crystal	space group	theory	result
Na2Cu2ZrSe4	C2/m	DFT-r2SCAN	average partial charge on sodium by Bader partitioning 0.87 e; average partial charge on copper by Bader partitioning 0.34 e; average partial charge on zirconium by Bader partitioning 2.02 e; average partial charge on selenium by Bader partitioning -1.11 e
Y5Cu2Al	I4/mcm	DFT-r2SCAN	average partial charge on yttrium by Bader partitioning 1.28 e; average partial charge on copper by Bader partitioning -1.91 e; average partial charge on aluminum by Bader partitioning -2.49 e
intermetallic Hf5Ru6Ga	Immm	DFT-r2SCAN	average partial charge on hafnium by Bader partitioning 1.59 e; average partial charge on ruthenium by Bader partitioning -1.36 e; average partial charge on gallium by Bader partitioning 0.23 e
LaAuAl	Pnma	DFT-r2SCAN	average partial charge on lanthanum by Bader partitioning 1.44 e; average partial charge on gold by Bader partitioning -2.34 e; average partial charge on aluminum by Bader partitioning 0.91 e
ordered Ba0.5Sr0.5Fe2O4	P-31m	r²SCAN+U	average partial charge on barium by Bader partitioning 1.63 e; average partial charge on strontium by Bader partitioning 1.67 e; average partial charge on iron by Bader partitioning 1.77 e; average partial charge on oxygen by Bader partitioning -1.30 e
SnP2O6 (tin(II) metaphosphate)	P21/c	r²SCAN+rVV10	average partial charge on tin by Bader partitioning 1.59 e; average partial charge on phosphorus by Bader partitioning 3.87 e; average partial charge on oxygen by Bader partitioning -1.56 e
rubidium potassium yttrium chloride (Rb2KYCl6)	P21/c	r²SCAN+rVV10	average partial charge on rubidium by Bader partitioning 0.88 e; average partial charge on potassium by Bader partitioning 0.85 e; average partial charge on yttrium by Bader partitioning 2.18 e; average partial charge on chlorine by Bader partitioning -0.80 e
KGdSiS4	P21	r²SCAN+rVV10	average partial charge on potassium by Bader partitioning 0.85 e; average partial charge on gadolinium by Bader partitioning 1.96 e; average partial charge on silicon by Bader partitioning 2.71 e; average partial charge on sulfur by Bader partitioning -1.38 e
intermetallic HfFe4Ga	F-43m	DFT-r2SCAN	average partial charge on hafnium by Bader partitioning 1.46 e; average partial charge on iron by Bader partitioning -0.35 e; average partial charge on gallium by Bader partitioning -0.06 e
C11H15N5O2	P-1	r²SCAN+rVV10	average partial charge on carbon by Bader partitioning 0.64 e; average partial charge on hydrogen by Bader partitioning 0.14 e; average partial charge on oxygen by Bader partitioning -1.26 e; average partial charge on nitrogen by Bader partitioning -1.32 e
SrCrO(AsO4)	C2/c	r²SCAN+U	average partial charge on strontium by Bader partitioning 1.66 e; average partial charge on chromium by Bader partitioning 1.92 e; average partial charge on arsenic by Bader partitioning 2.81 e; average partial charge on oxygen by Bader partitioning -1.28 e
potassium ruthenium oxide (K2RuO3)	P63/m	DFT-r2SCAN	average partial charge on potassium by Bader partitioning 0.86 e; average partial charge on ruthenium by Bader partitioning 1.35 e; average partial charge on oxygen by Bader partitioning -1.03 e
GaTi4Se8	F-43m	DFT-r2SCAN	average partial charge on gallium by Bader partitioning 1.09 e; average partial charge on titanium by Bader partitioning 1.64 e; average partial charge on selenium by Bader partitioning -0.96 e
HgTcO4Cl	C2/m	r²SCAN+rVV10	average partial charge on mercury by Bader partitioning 1.12 e; average partial charge on technetium by Bader partitioning 2.63 e; average partial charge on oxygen by Bader partitioning -0.83 e; average partial charge on chlorine by Bader partitioning -0.42 e
manganese rhodium silicide (Mn2RhSi)	I-4m2	DFT-r2SCAN	average partial charge on manganese by Bader partitioning 0.58 e; average partial charge on rhodium by Bader partitioning -0.96 e; average partial charge on silicon by Bader partitioning -0.20 e
zinc scandium gallium oxide (Zn3ScGaO6)	R3m	DFT-r2SCAN	average partial charge on zinc by Bader partitioning 1.30 e; average partial charge on scandium by Bader partitioning 2.11 e; average partial charge on gallium by Bader partitioning 1.98 e; average partial charge on oxygen by Bader partitioning -1.33 e
intermetallic TiTa5Nb4	P4/mmm	DFT-r2SCAN	average partial charge on titanium by Bader partitioning 0.91 e; average partial charge on tantalum by Bader partitioning -0.24 e; average partial charge on niobium by Bader partitioning 0.07 e
strontium copper gold antimonide (Sr2Cu4AuSb3)	P-4m2	DFT-r2SCAN	average partial charge on strontium by Bader partitioning 1.43 e; average partial charge on copper by Bader partitioning -0.08 e; average partial charge on gold by Bader partitioning -0.71 e; average partial charge on antimony by Bader partitioning -0.61 e
YSc3Zr2	Cmcm	DFT-r2SCAN	average partial charge on scandium by Bader partitioning 0.64 e; average partial charge on zirconium by Bader partitioning -1.11 e
calcium nickel germanide (CaNiGe)	I41md	DFT-r2SCAN	average partial charge on calcium by Bader partitioning 1.40 e; average partial charge on nickel by Bader partitioning -0.64 e; average partial charge on germanium by Bader partitioning -0.76 e
intermetallic Mn2CuZn6	P6/mmm	DFT-r2SCAN	average partial charge on manganese by Bader partitioning 0.48 e; average partial charge on copper by Bader partitioning -0.07 e; average partial charge on zinc by Bader partitioning -0.15 e
intermetallic CaMg2Zn10	Fmmm	DFT-r2SCAN	average partial charge on calcium by Bader partitioning 1.35 e; average partial charge on magnesium by Bader partitioning 1.48 e; average partial charge on zinc by Bader partitioning -0.43 e
Cu6MgOF11	P1	r²SCAN+U	average partial charge on copper by Bader partitioning 1.28 e; average partial charge on magnesium by Bader partitioning 1.79 e; average partial charge on oxygen by Bader partitioning -1.08 e; average partial charge on fluorine by Bader partitioning -0.77 e
intermetallic Sr2Ir3	Cmce	DFT-r2SCAN	average partial charge on strontium by Bader partitioning 1.35 e; average partial charge on iridium by Bader partitioning -0.90 e